DFT results

HSE06 predicts that CsEuMo₂O₈ (space group No. 49) has a calculated band gap of 3.16 eV.
r²SCAN+rVV10 gives a Tl₂BiSbTe₄(1 1 1) slab (space group No. 10) (remark: about 0.9 eV more on a face of like energy) an electron affinity χ from a semilocal functional of 4.05 eV and a semilocal IP of 4.39 eV.
r²SCAN+rVV10 gives Na₂HgSiTe₄ (space group No. 82) a V/N of 34.5 A^3/atom.
r²SCAN+rVV10 gives TcGa₃₁Sb₈As₂₄ (space group No. 160) a V/N of 23.9 A^3/atom.
r2SCAN gives ilmenite-type ZnMnO₃ a ρ of 5.75 g/cm3, an energy relative to competing phases of 8 meV atom⁻¹ and an energy of cohesion of 4.53 eV atom⁻¹.
r²SCAN+U predicts that Cu₂Mn₃O₈ (space group No. 12) has an E_form of -1.52 eV atom⁻¹.
HSE06 gives CsMg4P3 (space group P4/mmm) a calculated band gap of 2.02 eV.
HSE06 gives BiAl(BO₃)₂ (space group No. 5) a calculated band gap of 5.54 eV.
r2SCAN predicts that the (111) surface of Fe3Co (space group P4/mmm) has a specific surface energy of 2.65 J/m².
r2SCAN gives Rb₅DyO₄ (space group No. 59) an E_form of -1.82 eV atom⁻¹.
r²SCAN+rVV10 gives GeIr₂O₆ (space group No. 12) a magnetic moment of 0.00 μB/atom.
r²SCAN+rVV10 gives Li11Sr3 (space group Immm) a calculated band gap of 0.00 eV.
r2SCAN gives CaPdIn₂ (space group No. 63) a modulus of rigidity of 29 GPa and a modulus of elasticity in tension of 76 GPa.
Measurements on NiS (P63/mmc) find an ordered moment of 1.5 μB (for Ni, just below the first-order magnetic transition). r2SCAN gives millerite (nickel(II) sulfide) a maximum local magnetic moment of 0.64 μB, a μ_0M of 0.00 T, an absolute spin polarisation at the Fermi level of 0.00 % and an energy of the lowest non-ferromagnetic order relative to the ferromagnetic state of -7 meV per magnetic atom.
r2SCAN gives Li₂BaS₂ (space group No. 164) a bulk modulus B_0 of 40 GPa.
r²SCAN+rVV10 gives a Ga₂SnTe(1 1 0) slab (space group No. 122) a specific surface energy of 0.61 J/m².